Calculated properties

Formula  Space group  Case  Method  Remark  Result  measured
Cd4Hg2Se2TeS3  C2  -  PET-MAD-S 1.6 (machine-learned potential)  -  lowest optical phonon frequency at Γ (imaginary shown as negative) 14.75 1/cm  -
tetragonal cesium indium selenide (CsInSe₂)  I4̄m2  -  MACE-MPA-0 (machine-learned potential)  without LO-TO splitting  top zone-centre optical mode 187 1/cm  -
tetragonal Hf-Mo-Ru compound Hf₃MoRu₂  P4/mmm  -  SCAN  -  volume per atom 16.8 Å³/atom  -
PdC2  Pa-3  on the lattice of PdN2  SCAN  -  DOS within ~0.4 eV of EF 0.323 states/eV per atom  -
orthorhombic barium cadmium fluoride (BaCdF₄)  Cmc2₁  -  HSE06+BSE  -  Eb (lowest direct exciton) 1.146 eV; optical gap (lowest bright exciton) 4.955 eV; index of refraction at 589 nm (excitons included) 1.607  -
InSiS3  P-31m  -1% biaxial strain in the (0001) plane  HSE06+D3  -  out-of-plane strain ε⊥ for the (0001) orientation 0.532 %  -
orthorhombic indium bismuth oxide (InBiO₄)  Cmmm  -1.5% equibiaxial strain in (001)  HSE06  -  calculated energy band gap 1.05 eV  -
BaSrPtZn  R3m  -  HSE06  -  volume per atom 35.9 Å³/atom  -
tetragonal manganese gallium nitride (Mn₃GaN)  P4/mmm  -  r2SCAN  not the ground state  DOS within ~0.4 eV of EF 0.509 states/eV per atom; maximum local spin moment 3.299 μB  Mn3GaN (cubic, Pm-3m): ordered moment = 2.34 μB (for Mn, 4.2 K)
Mg2Cd3SSe4  R3m  -0.75% biaxial strain in the (0001) plane  r2SCAN  -  out-of-plane strain ε⊥ for the (0001) orientation 0.629 %  -
rhombohedral aluminum scandium oxide (AlSc₃O₆)  R3  -  r2SCAN  doubtful  hole effective mass (harmonic mean over directions) 1.425 mₑ  -
2H-BaNiO3  P63/mmc  +3% biaxial strain in the (0001) plane  r2SCAN  -  strain energy per atom 15.44 meV per atom; mean in-plane stress (negative in compression) 5.844 GPa  -
rhombohedral titanium niobium carbide (TiNbC)  R3m  -  r2SCAN  -  DOS within ~0.2 eV of EF 0.700 states/eV per atom; avg. Fermi velocity vF 3.483 10⁵ m/s; directionally averaged bare plasma frequency 4.456 eV; ωp (basal plane) 4.229 eV; intraband plasma frequency ωp (E ∥ c) 4.880 eV; product of resistivity and electron mean free path, averaged over directions 10.28 10⁻¹⁶ Ω m²  -
monoclinic strontium niobium oxide (Sr₂Nb₂O₇)  C2/m  -  r2SCAN  -  calculated energy band gap 4.54 eV  Sr2Nb2O7 (layered perovskite, Cmc21): band gap = 4.0 eV
monoclinic Ba₄Hg₂BiAsSb₂  Pm  -  HSE06  -  Debye temperature from elastic constants 135.0 K  -
CdPbSeTe  P3m1  -  SCAN+rVV10  -  E_form -0.36 eV per atom  -